Within PBEsol, the Va_Mo× defect in cubic VMoMn4 (F-43m) (supercell size: 24 atoms, reference: pure elements) is found to have a defect formation enthalpy ΔH_f of 3.84 eV. The H_i× defect in orthorhombic HfCoAs (Pnma) (supercell size: 24 atoms, reference: pure elements) was studied in r²SCAN, where its defect formation enthalpy ΔH_f equals 0.58 eV. Within PET-MAD-S 1.6 (machine-learned potential), the Sc_Ag× defect in rhombohedral Sc4Pt2PdAg (R-3m) (supercell size: 32 atoms, reference: pure elements) is found to have a defect formation enthalpy ΔH_f of 0.62 eV. Within SG4, the V_Au× defect (site 1 of 4) in monoclinic Au8Cu4Bi (C2/m) (supercell size: 26 atoms, reference: pure elements) (remark: doubtful: it includes the strain energy of another functional's geometry) is found to have a defect formation enthalpy ΔH_f of 1.02 eV. The Va_Al× defect in tetragonal VCo9Al2 (P4/mmm) (supercell size: 48 atoms, reference: pure elements) was studied in PBEsol (remark: doubtful), where its defect formation enthalpy ΔH_f equals 3.29 eV. Within PBEsol, the Mn_Al× defect in tetragonal MnAu5Al (P4/mmm) (supercell size: 28 atoms, reference: pure elements) is found to have a defect formation enthalpy ΔH_f of 1.47 eV. The S_Au× defect in monoclinic NaAuS2O8 (P21/c) (supercell size: 48 atoms, reference: pure elements) was studied in r²SCAN, where its defect formation enthalpy ΔH_f equals 1.19 eV. The V_Rh× defect (site 2 of 2) in orthorhombic RuRh3Al4 (Pmmm) (supercell size: 32 atoms, reference: pure elements) was studied in r²SCAN, where its defect formation enthalpy ΔH_f equals 2.68 eV. A neutral Cr vacancy (site 3 of 3) in Nb4WCr3N4 (P4mm) (48-atom cell, from the pure elements) was studied in r²SCAN-L (remark: doubtful: it includes the strain energy of another functional's geometry), where its defect formation enthalpy ΔH_f equals 2.59 eV. The V_Zr× defect in monoclinic ordered SrZr0.5Ti0.5O3 (C2/m) (supercell size: 40 atoms, reference: pure elements) was studied in PBEsol, where its defect formation enthalpy ΔH_f equals 15.90 eV. Within PBEsol, the V_Ge× defect in trigonal SrMgZn2Ge2 (P-3m1) (supercell size: 24 atoms, reference: pure elements) is found to have a defect formation enthalpy ΔH_f of 1.44 eV. The V_S× defect in triclinic K2PbSSe (P-1) (supercell size: 30 atoms, reference: pure elements) was studied in LDA (remark: doubtful: it includes the strain energy of another functional's geometry), where its defect formation enthalpy ΔH_f equals 2.52 eV. Within PBEsol, the Mn_i× defect in PbSb2O6-type manganese antimonate (supercell size: 27 atoms, reference: pure elements) is found to have a defect formation enthalpy ΔH_f of 1.55 eV. Within PET-MAD-S 1.6 (machine-learned potential), the S_Pd× defect (6-fold site) in cubic Pd3S4 (Fd-3m) (56-atom cell, S-rich growth conditions) is found to have a defect formation enthalpy ΔH_f of 1.41 eV. Within r²SCAN, the Y_Cu× defect in rhombohedral Y2Ru3Cu (R-3m) (supercell size: 24 atoms, reference: pure elements) is found to have a defect formation enthalpy ΔH_f of 2.06 eV. Within PBEsol, the Zn_Ge× defect (3-fold site) in trigonal CaZnGe (P31m) (supercell size: 27 atoms, reference: pure elements) is found to have a defect formation enthalpy ΔH_f of 1.32 eV. Within PBEsol, the P_Zn× defect in tetragonal Pd5ZnP (P4/mmm) (supercell size: 28 atoms, reference: pure elements) is found to have a defect formation enthalpy ΔH_f of 0.02 eV. Within PBEsol, the V_As× defect (site 1 of 3) in tetragonal La2Cu3AuAs4 (P-4m2) (supercell size: 40 atoms, reference: pure elements) is found to have a defect formation enthalpy ΔH_f of 0.76 eV. A neutral La vacancy (site 1 of 4) in La4Y2O9 (Cm) (30-atom cell, from the pure elements) was studied in HSE06, where its defect formation enthalpy ΔH_f equals 13.28 eV. Within r²SCAN+rVV10, the Rb_i× defect in orthorhombic Rb2Mn3Se4 (Ibam) (supercell size: 36 atoms, reference: pure elements) (remark: not the ground state; doubtful: it includes the strain energy of another functional's geometry) is found to have a defect formation enthalpy ΔH_f of 1.05 eV. Within r²SCAN+SOC, a neutral Sb vacancy in Zr5RuSb3 (P63/mcm) (36-atom cell, from the pure elements) (remark: doubtful: it includes the strain energy of another functional's geometry) is found to have a defect formation enthalpy ΔH_f of 3.16 eV. Within r²SCAN+D4, the V_In× defect (site 2 of 4) in monoclinic In2GaP2As (Pm) (supercell size: 24 atoms, reference: pure elements) is found to have a defect formation enthalpy ΔH_f of 4.41 eV. The V_Zn× defect in trigonal Zr3IrRhAuZn3 (P3) (supercell size: 27 atoms, reference: pure elements) was studied in PET-OMat-S (machine-learned potential), where its defect formation enthalpy ΔH_f equals 1.49 eV. The N_i× defect in hexagonal PdAg (P-6m2) (36-atom cell, Pd-rich growth conditions) was studied in r²SCAN, where its defect formation enthalpy ΔH_f equals 2.01 eV. Within PBEsol, the V_Ga× defect (site 5 of 6) in monoclinic InGa6As7 (Cm) (supercell size: 42 atoms, reference: pure elements) (remark: doubtful: it relaxed to a cell whose proportions differ from the given one's by over 8%) is found to have a defect formation enthalpy ΔH_f of 3.15 eV. Within PBEsol, the V_C× defect in hexagonal Ti4SnC2Se (P-6m2) (supercell size: 32 atoms, reference: pure elements) is found to have a defect formation enthalpy ΔH_f of 3.05 eV. Within r²SCAN-L, the V_Ni× defect (site 1 of 2) in tetragonal WCoNi2 (I-4m2) (supercell size: 32 atoms, reference: pure elements) (remark: doubtful: it includes the strain energy of another functional's geometry) is found to have a defect formation enthalpy ΔH_f of 1.50 eV. Within SevenNet-l3i5 (machine-learned potential), a neutral B vacancy in AgBGeO4 (I-4) (28-atom cell, from the pure elements) is found to have a defect formation enthalpy ΔH_f of 7.11 eV. The V_Pd× defect (next to 4 Cu, 2 Hf and 6 Pd) in monoclinic HfPd5Cu2 (C2/m) (supercell size: 32 atoms, reference: pure elements) was studied in PBEsol, where its defect formation enthalpy ΔH_f equals 2.04 eV. The Ba_i× defect in trigonal K2BaTa3O9 (P-3m1) (supercell size: 30 atoms, reference: pure elements) was studied in HSE06 (remark: doubtful: it includes the strain energy of another functional's geometry), where its defect formation enthalpy ΔH_f equals 5.38 eV. Within PET-OMat-S (machine-learned potential), the Cu_Ga× defect (5-fold site) in tetragonal La2Cu4Ga3Sn (P-4m2) (supercell size: 30 atoms, reference: pure elements) is found to have a defect formation enthalpy ΔH_f of 1.11 eV. Within WC, the Si_Sn× defect (site 1 of 3) in orthorhombic ordered Sn0.375Si0.625 (Pmm2) (32-atom cell, Si-rich growth conditions) (remark: doubtful: it includes the strain energy of another functional's geometry) is found to have a defect formation enthalpy ΔH_f of 0.18 eV.